Relaxed structures from a DFT study of the aqueous cleavage of the Ge-O bond of Ge(OH)3-OH by HF; 3 further explicit waters

They can include metastable forms and fragments. Learned potentials proposed many of the starting structures.

The reactants' complex (1 F, 1 Ge, 11 H and 7 O atoms, singlet), relaxed in B3LYP-D4 in a continuum of water:
20
pbc="F F F"
O 0.807 -1.827 -3.19
Ge 0.336 -1.11 -1.643
O 1.696 -1.148 -0.459
O -0.115 0.543 -2.067
O -0.95 -2.048 -0.881
F -1.533 -0.808 1.378
O -1.512 1.515 0.076
O 0.76 -0.337 1.896
O 0.68 2.23 1.551
H 1.219 -2.701 -3.09
H 2.472 -0.641 -0.754
H -0.643 0.962 -1.338
H -1.231 -1.639 -0.018
H -0.283 -0.576 1.719
H -1.685 0.675 0.571
H -2.372 1.946 -0.047
H 1.233 -0.664 1.073
H 0.806 0.681 1.847
H 0.479 2.752 2.344
H -0.162 2.193 1.035

The products' complex (1 F, 1 Ge, 11 H and 7 O atoms, singlet), relaxed in B3LYP-D4 in a continuum of water:
20
pbc="F F F"
O -2.019 0.487 -1.222
Ge -1.027 0.366 0.221
O -2.058 -0.194 1.515
O 0.442 -0.601 0.075
O -0.669 -0.654 3.75
F -0.481 2.01 0.619
O 1.71 -1.086 2.474
O -0.508 0.994 -3.442
O 1.772 0.125 -2.113
H -1.491 0.683 -2.038
H -1.558 -0.348 2.37
H 0.987 -0.357 -0.732
H 0.237 -0.818 3.382
H -0.506 1.923 -3.723
H 1.991 -2.014 2.502
H 1.341 -0.956 1.568
H -0.774 0.492 -4.23
H -0.582 0.142 4.297
H 2.169 -0.62 -2.591
H 1.025 0.427 -2.681

An intermediate (1 F, 1 Ge, 11 H and 7 O atoms, singlet), relaxed in B3LYP-D4 in a continuum of water:
20
pbc="F F F"
O -2.652 -0.576 0.34
Ge -1.208 -0.385 -0.702
O -1.039 0.98 -1.848
O 0.222 -1.444 -0.395
O -0.544 0.863 0.674
F -1.872 -1.53 -1.998
O -0.219 -0.215 3.059
O 2.699 -0.309 -0.815
O 1.718 2.032 0.128
H -3.264 -1.215 -0.06
H -1.297 0.696 -2.74
H 0.15 -2.255 -0.924
H -0.432 0.451 1.585
H 1.829 -0.766 -0.712
H -1.011 -0.119 3.612
H -0.093 -1.174 2.975
H 1.625 2.692 -0.576
H 2.887 -0.335 -1.765
H 0.32 1.347 0.451
H 2.182 1.26 -0.29

The reactants' complex (1 F, 1 Ge, 11 H and 7 O atoms, singlet), relaxed in B3LYP-D4 in a continuum of water:
20
pbc="F F F"
O -2.294 1.011 -2.636
Ge -1.112 0.581 -1.384
O -1.649 -0.877 -0.549
O 0.469 0.147 -2.108
O -1.038 2.048 -0.408
F 1.073 2.2 1.221
O 2.326 -1.114 -0.524
O -0.993 -1.09 2.11
O 1.509 -0.056 1.781
H -2.486 0.277 -3.241
H -1.401 -0.915 0.408
H 0.85 0.863 -2.644
H -0.247 2.092 0.185
H 1.839 -0.505 0.949
H 2.192 -2.071 -0.599
H 1.672 -0.71 -1.144
H -1.05 -2.006 2.427
H -1.571 -0.581 2.701
H 1.285 1.173 1.485
H 0.627 -0.466 1.969

An intermediate (1 F, 1 Ge, 11 H and 7 O atoms, singlet), relaxed in B3LYP-D4 in a continuum of water:
20
pbc="F F F"
O -3.112 -0.785 0.556
Ge -1.429 -0.696 -0.081
O -1 0.353 -1.496
O -0.141 -1.72 0.687
O -1.048 0.762 1.051
F -1.803 -2.102 -1.278
O 2.326 -0.734 1.243
O 1.087 2.089 -1.572
O 1.286 1.613 0.958
H -3.584 -1.516 0.128
H -1.111 -0.154 -2.316
H -0.131 -2.598 0.273
H -1.335 0.597 1.962
H 0.334 1.447 -1.647
H 2.947 -0.993 0.544
H 1.469 -1.182 1.016
H 1.349 1.864 -0.028
H 1.796 1.723 -2.125
H 0.276 1.28 1.054
H 1.824 0.753 1.07

An intermediate (1 F, 1 Ge, 11 H and 7 O atoms, singlet), relaxed in B3LYP-D4 in a continuum of water:
20
pbc="F F F"
O 0.295 1.054 1.039
Ge -0.754 -0.399 1.251
O 0.011 -2.013 1.386
O -0.703 -0.688 -0.699
O -2.524 -0.202 1.056
F -0.831 -0.166 3.088
O -1.577 1.36 -2.111
O 2.727 0.73 -0.205
O 1.642 -1.266 -1.677
H 0.439 1.485 1.898
H 0.165 -2.229 2.32
H 0.201 -0.949 -1.079
H -2.929 0.011 1.912
H -2.517 1.268 -2.337
H -1.531 2.172 -1.581
H -1.045 0.089 -1.238
H 1.869 0.913 0.249
H 2.916 1.528 -0.723
H 1.976 -2.12 -1.361
H 2.168 -0.579 -1.19
